crystal, case, theory, remark, result
amorphous In-Ga-Zn oxide (In:Ga:Zn = 1:3:2), "O atom (bonded to 2 In and 2 Ga; 2.42 Å from the defect) at an O vacancy (charge +2; the missing O was bonded to 1 In, 2 Ga and 1 Zn; nearest metals In at 2.1 Å, Zn at 2.3 Å, Ga at 2.4 Å, Ga at 2.4 Å and In at 2.8 Å)", LAK on r2SCAN geometries, such values missed their lab check; a learned potential made the glass, electric quadrupole coupling constant C_Q of the O-17 nucleus -2.62 MHz
amorphous In-Zn oxide (In:Zn = 5:1), "O atom (bonded to 3 In; 3.87 Å from the defect) at an O vacancy (charge +2; the missing O was bonded to 3 In; nearest metals In at 2.1 Å, In at 2.1 Å, In at 2.7 Å, Zn at 3.0 Å and In at 3.8 Å)", r2SCAN, "not checked against measurements; a learned potential made the glass; without the cell's charged background, about 0.2 eV higher per unit of positive charge; with the core hole its sign may differ", "O 1s binding energy shift without final-state effects, relative to the O average in the defect-free film -0.62 eV; initial-state chemical shift of the O 1s XPS binding energy from the same atom's defect-free value -0.10 eV"